DD-RSH-CAM gives a zinc interstitial in stibnite (Sb$_{2}$S$_{3}$) a nearest-neighbor Zn-S distance (charge state +2) of 2.33 Å and a nearest-neighbor Zn-S distance (charge state 0) of 2.31 Å.